Calculated properties

Ca-Ni-Sn compound CaNiSn2 [Cmcm] by r²SCAN => main component V_zz of the EFG tensor at Ca -1.38 ×10²¹ V/m², Ca quadrupolar asymmetry parameter η_Q 0.84, magnitude of C_Q(Ca) 1.36 MHz, highest zero-field quadrupole resonance frequency of the Ca nuclei 0.269 MHz, main component V_zz of the EFG tensor at Ni 2.18 ×10²¹ V/m², Ni quadrupolar asymmetry parameter η_Q 0.10
K3FeTe2O9 [P-3m1] by r2SCAN+U => main component V_zz of the EFG tensor at Fe -0.50 ×10²¹ V/m², Fe quadrupolar asymmetry parameter η_Q 0.22, main component V_zz of the EFG tensor at Te 5.42 ×10²¹ V/m², Te quadrupolar asymmetry parameter η_Q 0.11
FrAg2AuS2 [C2/m] by r2SCAN+rVV10 => main component V_zz of the EFG tensor at Fr 16.2 ×10²¹ V/m², Fr quadrupolar asymmetry parameter η_Q 0.41, main component V_zz of the EFG tensor at Ag -21.0 ×10²¹ V/m², Ag quadrupolar asymmetry parameter η_Q 0.11, main component V_zz of the EFG tensor at S 4.12 ×10²¹ V/m², S quadrupolar asymmetry parameter η_Q 0.88
Mg-Ni-Pd-Zn compound MgNiPdZn [I-4m2] by r²SCAN => main component V_zz of the EFG tensor at Mg -0.41 ×10²¹ V/m², Mg quadrupolar asymmetry parameter η_Q 0.00, magnitude of C_Q(Mg) 1.99 MHz, highest zero-field quadrupole resonance frequency of the Mg nuclei 0.596 MHz, main component V_zz of the EFG tensor at Ni 2.41 ×10²¹ V/m², Ni quadrupolar asymmetry parameter η_Q 0.00
Cr2SnGeO8 [C2/m] by r2SCAN+U => main component V_zz of the EFG tensor at Ge 6.23 ×10²¹ V/m², Ge quadrupolar asymmetry parameter η_Q 0.25, magnitude of C_Q(Ge) 29.5 MHz, highest zero-field quadrupole resonance frequency of the Ge nuclei 4.89 MHz
Rb2Cd2InCl7 [I4/mmm] by r2SCAN+rVV10 => main component V_zz of the EFG tensor at In 0.177 ×10²¹ V/m², In quadrupolar asymmetry parameter η_Q 0.00, magnitude of C_Q(In) 3.30 MHz, highest zero-field quadrupole resonance frequency of the In nuclei 0.549 MHz
Ca-Mg-Ag compound Ca2MgAg [Amm2] by r²SCAN => main component V_zz of the EFG tensor at Mg 0.89 ×10²¹ V/m², Mg quadrupolar asymmetry parameter η_Q 0.29, magnitude of C_Q(Mg) 4.27 MHz, highest zero-field quadrupole resonance frequency of the Mg nuclei 1.26 MHz, main component V_zz of the EFG tensor at Ag 4.03 ×10²¹ V/m², Ag quadrupolar asymmetry parameter η_Q 0.33
Cm2TeI2 [R-3m] by r2SCAN+rVV10 => main component V_zz of the EFG tensor at Te 1.75 ×10²¹ V/m², Te quadrupolar asymmetry parameter η_Q 0.02, main component V_zz of the EFG tensor at I 0.95 ×10²¹ V/m², I quadrupolar asymmetry parameter η_Q 0.31, magnitude of C_Q(I) 15.8 MHz, highest zero-field quadrupole resonance frequency of the I nuclei 4.65 MHz
ZrPd5Ge (zirconium palladium germanide) [P4/mmm] by r²SCAN => main component V_zz of the EFG tensor at Zr 0.01 ×10²¹ V/m², main component V_zz of the EFG tensor at Ge 1.63 ×10²¹ V/m², Ge quadrupolar asymmetry parameter η_Q 0.00, magnitude of C_Q(Ge) 7.72 MHz, highest zero-field quadrupole resonance frequency of the Ge nuclei 1.29 MHz
La2Cr2Si2N [C2/m] by r²SCAN => main component V_zz of the EFG tensor at La 5.53 ×10²¹ V/m², La quadrupolar asymmetry parameter η_Q 0.71, magnitude of C_Q(La) 27.5 MHz, highest zero-field quadrupole resonance frequency of the La nuclei 5.59 MHz, main component V_zz of the EFG tensor at Cr -2.90 ×10²¹ V/m², Cr quadrupolar asymmetry parameter η_Q 0.76
Hf3Ti3GaSb2 (hafnium titanium gallium antimonide) [P-62m] by r²SCAN => main component V_zz of the EFG tensor at Hf -16.4 ×10²¹ V/m², Hf quadrupolar asymmetry parameter η_Q 0.54, magnitude of C_Q(Hf) 1333 MHz, highest zero-field quadrupole resonance frequency of the Hf nuclei 277 MHz, main component V_zz of the EFG tensor at Ti 0.72 ×10²¹ V/m², Ti quadrupolar asymmetry parameter η_Q 0.52
K3Sr2PaTe6 (potassium strontium protactinium telluride) [C2/m] by r2SCAN+rVV10 => main component V_zz of the EFG tensor at Sr 1.08 ×10²¹ V/m², Sr quadrupolar asymmetry parameter η_Q 0.17, magnitude of C_Q(Sr) 7.99 MHz, highest zero-field quadrupole resonance frequency of the Sr nuclei 1.33 MHz, main component V_zz of the EFG tensor at Pa -1.42 ×10²¹ V/m², Pa quadrupolar asymmetry parameter η_Q 0.19
CaNi5As2 [Immm] by r²SCAN => main component V_zz of the EFG tensor at Ca 1.27 ×10²¹ V/m², Ca quadrupolar asymmetry parameter η_Q 0.32, magnitude of C_Q(Ca) 1.25 MHz, highest zero-field quadrupole resonance frequency of the Ca nuclei 0.265 MHz, main component V_zz of the EFG tensor at As 6.44 ×10²¹ V/m², As quadrupolar asymmetry parameter η_Q 0.24
BaAgMgF7 (barium silver magnesium fluoride) [P2_1/c] by r²SCAN => main component V_zz of the EFG tensor at Mg -1.21 ×10²¹ V/m², Mg quadrupolar asymmetry parameter η_Q 0.15, magnitude of C_Q(Mg) 5.80 MHz, highest zero-field quadrupole resonance frequency of the Mg nuclei 1.73 MHz
Zr-Ti-Ni-Zn compound Zr2Ti5Ni2Zn [P4/mbm] by r²SCAN => main component V_zz of the EFG tensor at Zr 4.08 ×10²¹ V/m², Zr quadrupolar asymmetry parameter η_Q 0.27, magnitude of C_Q(Zr) 17.4 MHz, highest zero-field quadrupole resonance frequency of the Zr nuclei 5.13 MHz, main component V_zz of the EFG tensor at Ni 6.62 ×10²¹ V/m², Ni quadrupolar asymmetry parameter η_Q 0.08
Rb3NbF7 [Cm] by r²SCAN => main component V_zz of the EFG tensor at Nb -18.2 ×10²¹ V/m², Nb quadrupolar asymmetry parameter η_Q 0.12, magnitude of C_Q(Nb) 141 MHz, highest zero-field quadrupole resonance frequency of the Nb nuclei 23.4 MHz